DFT results

r2SCAN+U run on monoclinic Ca1 O8 V3(001) surface in C2/m, terminated by half a plane of Ca over O, from the bulk band edges finished: ionization potential = 5.16 eV